Q: What does r2SCAN+rVV10 give for the (110) face of ordered ZnTe<sub>0.5</sub>Se<sub>0.5</sub> in I-42d, tetragonal (Zn termination above TeSe)?
A: The E<sub>surf</sub> is 0.5 J/m2.

Q: What does r2SCAN+U+rVV10 give for the (-212) surface of CoAuF6 in P-1 (ending in half a plane of F over half a plane of F and F)?
A: The E<sub>surf</sub> is 0.5 J/m2.

Task: estimate the r²SCAN result for the (22-1) face of KYW<sub>2</sub>O<sub>8</sub> (potassium yttrium tungstate) in C2/c, monoclinic (a half-occupied layer of O termination above O, KWO, a half-occupied layer of O and YO).
Answer: E<sub>surf</sub> 0.8 J/m2

Task: estimate the r²SCAN result for the (110) face of PtSi (platinum silicide) in P4/nmm, tetragonal (PtSi termination above PtSi).
Answer: E<sub>surf</sub> 0.7 J/m2

Q: What does r²SCAN give for the (001) face of Nb<sub>6</sub>O in C2/m, monoclinic (a half-occupied layer of O termination above 2 Nb)?
A: The E<sub>surf</sub> is 2.1 J/m2.

Q: What does r2SCAN+rVV10 give for the (310) face of Sc<sub>5</sub>Bi<sub>4</sub>Te in I4/m, tetragonal (Sc<sub>5</sub>Bi<sub>4</sub>Te termination above Sc<sub>5</sub>Bi<sub>4</sub>Te)?
A: The E<sub>surf</sub> is 0.6 J/m2.

Task: estimate the r²SCAN result for the (101) face of YPtGe in Pnma, orthorhombic (Y<sub>2</sub>PtGe termination above Pt).
Answer: E<sub>surf</sub> 1.2 J/m2

Task: estimate the r²SCAN result for the (111) face of HP2-silicon disulfide in P2<sub>1</sub>/c, monoclinic (S termination above Si and 4 S).
Answer: E<sub>surf</sub> 0.5 J/m2